{"formula": "MgLaCuGa", "sg": "F-43m", "case": "neutral Ga-on-Mg antisite, 32-atom cell", "xc": "PBEsol", "electronic density of states near the Fermi level (within about 0.4 eV) [states/eV per atom]": 0.444}
{"formula": "Ta4FeCo", "sg": "I422", "case": "neutral H interstitial, 24-atom cell, from the pure elements", "xc": "PBEsol", "defect formation enthalpy ΔHf [eV]": -0.34}
{"formula": "Ti4Rh2Pt2Cu3AgAl4", "sg": "I-42m", "xc": "PET-OMat-S (machine-learned potential)", "ΔHf [eV per atom]": -0.64}
{"formula": "VMo4 (100)", "sg": "C2/m", "case": "6.3 Å film", "xc": "HISS", "calculated energy band gap [eV]": 0.00}
{"formula": "HfZr2CN2 (110)", "sg": "I4/mmm", "case": "6.9 Å film", "xc": "MS-B86bl", "remark": "doubtful: it includes the strain energy of another functional's geometry", "surface energy σ [J/m²]": 1.44}
{"formula": "Cs5AuAsP", "sg": "R3m", "xc": "r2SCAN", "shear sound speed (polycrystalline) [km s⁻¹]": 1.110, "Debye temperature from elastic constants [K]": 109.1}
{"formula": "Ta3W5 (110)", "sg": "P4/mmm", "case": "4.5 Å film", "xc": "HISS", "calculated energy band gap [eV]": 0.00}
{"formula": "Cs2HfBr5I", "sg": "I4mm", "xc": "PET-OMat-S+D3(BJ) (machine-learned potential)", "compression modulus [GPa]": 12}
{"formula": "MgPt2", "sg": "I41/amd", "case": "substitutional Zn impurity at the Mg site, 1 in 8", "xc": "HSE06", "energy of substitution [eV]": 0.77}
{"formula": "Ba2AgO6I", "sg": "R-3", "case": "substitutional Te impurity at the I site, 1 in 4", "xc": "DSH", "calculated energy separation between the highest filled and lowest empty states [eV]": 0.000}
{"formula": "MgLaNO", "sg": "Pca21", "case": "neutral Cu interstitial, 32-atom cell", "xc": "r2SCAN", "greatest distance moved by any host atom [Å]": 0.736}
{"formula": "AgAlO2", "sg": "Pna21", "case": "Ir substituting for Ag, 1 in 8", "xc": "HSE06", "a-axis lattice constant [Å]": 5.418, "lattice parameter b [Å]": 6.949, "c [Å]": 5.415, "average of the 4 shortest interatomic distances from the doping site [Å]": 2.141, "relative variation of the volume per atom [%]": -0.840}